Simulation summary

Task: estimate the PET-OMat-S (machine-learned potential) result for In₂GaYN₄ (space group #8).
Answer: lowest optical phonon at the zone centre (negative if imaginary) 88.79 cm⁻¹

Task: estimate the DFT (PBEsol) result for ThGa₂ (space group #191) (+1.5% (0001) biaxial strain).
Answer: lowest optical phonon at the zone centre (negative if imaginary) 43.99 cm⁻¹

Q: What does revPBE give for wurtzite CuCl (space group #186) (+1% (0001) biaxial strain)?
A: The lowest optical phonon at the zone centre (negative if imaginary) is 41.20 cm⁻¹.

Q: What does MACE-MPA-0 (machine-learned potential) give for HfZrNbGeO8 (space group I-4)?
A: The lowest optical phonon at the zone centre (negative if imaginary) is 121.7 cm⁻¹.

Task: estimate the DFT (PBEsol) result for NaLaPb₂O₆ (space group #123).
Answer: lowest optical phonon at the zone centre (negative if imaginary) -136.3 cm⁻¹

Task: estimate the Stillinger-Weber (force field) result for Zn₃S₂Te (space group #119).
Answer: lowest optical phonon at the zone centre (negative if imaginary) 90.07 cm⁻¹

Q: What does DFT (r2SCAN) give for Co₂FeSi (space group #225) (remark: doubtful)?
A: The lowest optical phonon at the zone centre (negative if imaginary) is 264.2 cm⁻¹.

Task: estimate the SevenNet-0 (machine-learned potential) result for PdNiGe₂ (space group #14).
Answer: lowest optical phonon at the zone centre (negative if imaginary) 31.37 cm⁻¹

Task: estimate the DFT (PBEsol) result for Mg₃ZnO₄ (space group #25) (-0.75% (010) biaxial strain).
Answer: lowest optical phonon at the zone centre (negative if imaginary) 89.53 cm⁻¹, mean electronic relative permittivity 3.387 and long-wavelength refractive index (mean over directions) 1.840

Task: estimate the PET-OMAD-S (machine-learned potential) result for Zn₃In₂Si₃N₈ (space group #6).
Answer: lowest optical phonon at the zone centre (negative if imaginary) 72.47 cm⁻¹

Task: estimate the PET-MAD-S 1.6+D3(BJ) (machine-learned potential) result for MgHg₄SSe₄ (space group #44).
Answer: lowest optical phonon at the zone centre (negative if imaginary) 18.92 cm⁻¹

Q: What does PBE+D3(BJ) give for SnMoSe₂Te₂ (space group #187)?
A: The lowest optical phonon at the zone centre (negative if imaginary) is 15.63 cm⁻¹.

Q: What does PET-MAD-S 1.6 (machine-learned potential) give for AgCu₂In (space group #216)?
A: The lowest optical phonon at the zone centre (negative if imaginary) is 106.9 cm⁻¹.

Task: estimate the DFT (PBEsol) result for In₄Al₂P₅As (space group #25) (at the lattice parameters of Ga₄Al₂P₅As).
Answer: lowest optical phonon at the zone centre (negative if imaginary) 13.78 cm⁻¹, mean electronic relative permittivity 9.639 and long-wavelength refractive index (mean over directions) 3.105

Q: What does DFT (PBEsol) give for Pb₃SnTi₂O₉ (space group #65)?
A: The lowest optical phonon at the zone centre (negative if imaginary) is -149.5 cm⁻¹.

Task: estimate the DFT (r2SCAN) result for ThRh₂Si₂ (space group #139) (+2.4% (100) biaxial strain).
Answer: lowest optical phonon at the zone centre (negative if imaginary) 105.3 cm⁻¹